Computed values

fluorinated m-ZrO2(-111) with 18.0 F/nm², reaction ZrI3* + F* → Zr vacancy + ZrFI3(g) at a top Zr atom (originally bonded to 6 F; already out on the surface, 6.4 Å from its lattice site), on a reconstructed surface, cell area 1.33 nm² | ωB97M-V//r2SCAN+rVV10 (remark: not checked against measurements; the surface has many rebuilt forms, and lower ones may exist; the surface is metastable, as it has a lower form) | desorption energy of the etch product 2.43 eV
CuCl(110), reaction CuBr* → Cu vacancy + CuBr(g) at a top Cu atom (originally bonded to 3 Cl), 1.60 nm² cell | HSE06-D3(BJ)//r2SCAN+rVV10 (remark: not checked against measurements; the whole slab distorted, so it may not be the real surface) | desorption energy of the etch product 2.98 eV
HfF4(100) with one added HfF4 unit, reaction Hf(HCOO)3* + F* → HfF(HCOO)3(g) at the added Hf atom (originally bonded to 6 F), 1.52 nm² cell | rev-vdW-DF2//r2SCAN+rVV10 (remark: not checked against measurements) | desorption energy of the etch product 2.97 eV
five-coordinate site of GaF3(01-12), reaction Ga(tfac)* + 2 F* → Ga vacancy + GaF2(tfac)(g) (tfac = trifluoroacetylacetonate) at a top Ga atom (originally bonded to 5 F), 2.01 nm² slab cell | ωB97M-V//r2SCAN+rVV10 (remark: not checked against measurements) | desorption energy of the etch product 4.85 eV